| compound | case | method | remark | standard free energy change ΔG° at 25 °C [kJ mol⁻¹] |
|---|---|---|---|---|
| aqueous conversion of [Ru(C6H18N4)(H2O)2]³⁺ (octahedral, doublet, ligand bound by 4 amine N) to [Ru(C6H19N4)(OH)(H2O)2]³⁺ (octahedral, doublet, ligand bound by 3 amine N, protonated at amine N) | balanced by liquid water; ligand, in any protonation state: triethylenetetramine | LC-ωPBE-D3(BJ)/SMD//B3LYP-D4 with no outer waters | not checked against measurements | 27.1 |
| the aqueous conversion of [Ge(C9H6NO)(OH)3] (trigonal bipyramidal, singlet, ligand bound by 1 phenolic O and 1 ring N) to [Ge(C9H6NO)(OH)3(H2O)] (octahedral, singlet, ligand bound by 1 phenolic O and 1 ring N) | balanced by liquid water; ligand, in any protonation state: 8-hydroxyquinolinate | ωB97M-V/SMD//B3LYP-D4 with no outer waters | not checked against measurements | 16.1 |
| aqueous conversion of [VO(C2H6O7P2)(H2O)3] (octahedral, doublet, ligand bound by 2 phosphoryl O, protonated at alcohol O and phosphoryl O ×2) to [VO(C2H6O7P2)(H2O)2] (octahedral, doublet, ligand bound by 1 alcohol OH and 2 phosphoryl O, protonated at coordinated alcohol O and phosphoryl O ×2) | balanced by liquid water; ligand, in any protonation state: 1-hydroxyethane-1,1-diphosphonate | ωB97M-V/SMD//B3LYP-D4 with 12 explicit outer waters and a learned potential's vibrations | not checked against measurements; unsure by about 10 kJ/mol | 2.0 |
| aqueous conversion of [Y(H3SiO4)(OH)(H2O)6]⁺ (square antiprismatic, singlet, ligand bound by 1 O, protonated at O ×3) to [Y(H3SiO4)(OH)(H2O)5]⁺ (capped trigonal prismatic, singlet, ligand bound by 1 O, protonated at O ×3) | balanced by liquid water; ligand, in any protonation state: silicate | PBE0-D3(BJ)/SMD//B3LYP-D4 with no outer waters | not checked against measurements | -4.0 |
| aqueous conversion of [WO(C2O4)3]²⁻ (pentagonal bipyramidal, singlet, ligand bound by 6 carboxyl O) to [WO2(C2HO4)2(C2O4)]²⁻ (octahedral, singlet, ligand bound by 4 carboxyl O, protonated at carboxyl O ×2) | balanced by liquid water; ligand, in any protonation state: oxalate | LC-ωPBE-D3(BJ)/SMD//B3LYP-D4 with no outer waters | not checked against measurements | 23.3 |
| aqueous conversion of [Y(C2HO4)(H2O)6]²⁺ (square antiprismatic, singlet, ligand bound by 2 carboxyl O, protonated at carboxyl O) to [Y(C2HO4)(H2O)7]²⁺ (dodecahedral, singlet, ligand bound by 1 carboxyl O, protonated at carboxyl O) | balanced by liquid water; ligand, in any protonation state: oxalate | ωB97M-V/SMD//B3LYP-D4 with no outer waters | not checked against measurements | 20.7 |
| aqueous conversion of [TeO(C2H5NO2)(OH)2] (seesaw, singlet, ligand bound by 1 carboxyl O, protonated at amine N) to [TeO(C2H4NO2)(OH)] (seesaw, singlet, ligand bound by 1 amine N and 1 carboxyl O) | balanced by liquid water; ligand, in any protonation state: glycinate | PBE0-D3(BJ)/SMD//B3LYP-D4 with no outer waters | not checked against measurements | 19.0 |
| aqueous conversion of [Au(SO4)2(H2O)2]⁻ (square planar, singlet, ligand bound by 2 sulfuryl O) to [Au(HSO4)(SO4)(OH)(H2O)]⁻ (square planar, singlet, ligand bound by 2 sulfuryl O, protonated at sulfuryl O) | balanced by liquid water; ligand, in any protonation state: sulfate | LC-ωPBE-D3(BJ)/SMD//B3LYP-D4 with no outer waters | not checked against measurements | -1.3 |
| the aqueous conversion of [Ru(NH3)2(H2O)4]⁴⁺ (octahedral, triplet) to [Ru(NH3)2(H2O)5]⁴⁺ (capped trigonal prismatic, singlet) | balanced by liquid water | r2SCAN-D4/SMD//B3LYP-D4 with no outer waters | not checked against measurements | 55.4 |
| aqueous conversion of [Fe(C5H11NO2S)(OH)(H2O)4]²⁺ (octahedral, sextet, ligand bound by 1 carboxyl O, protonated at amine N) to [Fe(C5H11NO2S)(OH)(H2O)2]²⁺ (octahedral, sextet, ligand bound by 1 amine N, 1 carboxyl O and 1 thioether S, protonated at carboxyl O) | balanced by liquid water; ligand, in any protonation state: L-methioninate | r2SCAN-D4/SMD//B3LYP-D4 with no outer waters | not checked against measurements | 11.5 |
| aqueous conversion of [GeCl2(H2O)] (trigonal pyramidal, singlet) to [GeCl2(H2O)2] (seesaw, singlet) | stoichiometry completed with H₂O(l) | PBE0-D3(BJ)/SMD//B3LYP-D4 with no outer waters | not checked against measurements | 14.3 |
| aqueous conversion of [La(C3H2O4)(OH)(H2O)6] (distorted dodecahedral, singlet, ligand bound by 1 carboxyl O) to [La(C3H2O4)(OH)(H2O)3] (octahedral, singlet, ligand bound by 2 carboxyl O) | balanced by liquid water; ligand, in any protonation state: malonate | PBE0-D3(BJ)/SMD//B3LYP-D4 with no outer waters | not checked against measurements | -5.0 |
| aqueous conversion of [Fe(C7H5O2)(H2O)5]²⁺ (octahedral, sextet, ligand bound by 1 carboxyl O) to [Fe(C7H6O2)(OH)(H2O)4]²⁺ (octahedral, sextet, ligand bound by 1 carboxyl O, protonated at carboxyl O) | balanced by liquid water; ligand, in any protonation state: benzoate | ωB97M-V/SMD//B3LYP-D4 with no outer waters | not checked against measurements | 1.6 |
| aqueous conversion of [Mn(C2H5O7P2)(H2O)4]⁻ (octahedral, sextet, ligand bound by 2 phosphoryl O, protonated at alcohol O and phosphoryl O) to [Mn(C2H5O7P2)(H2O)3]⁻ (octahedral, sextet, ligand bound by 3 phosphoryl O, protonated at alcohol O and phosphoryl O) | balanced by liquid water; ligand, in any protonation state: 1-hydroxyethane-1,1-diphosphonate | ωB97M-V/SMD//B3LYP-D4 with no outer waters | not checked against measurements | -1.0 |
| the aqueous conversion of [Fe(C3H2O4)(OH)(H2O)3]⁻ (octahedral, quintet, ligand bound by 2 carboxyl O) to [Fe(C3H2O4)(OH)(H2O)2]⁻ (trigonal bipyramidal, quintet, ligand bound by 2 carboxyl O) | balanced by liquid water; ligand, in any protonation state: malonate | ωB97M-V/SMD//B3LYP-D4 with 12 explicit outer waters and a learned potential's vibrations | not checked against measurements; unsure by about 10 kJ/mol | 7.0 |
| aqueous conversion of [Fe(C2H3O2)2(H2O)4] (octahedral, quintet, ligand bound by 2 carboxyl O) to [Fe(C2H3O2)2(H2O)3] (octahedral, quintet, ligand bound by 3 carboxyl O) | balanced by liquid water; ligand, in any protonation state: acetate | ωB97M-V/SMD//B3LYP-D4 with 12 explicit outer waters and a learned potential's vibrations | not checked against measurements; unsure by about 10 kJ/mol | 1.0 |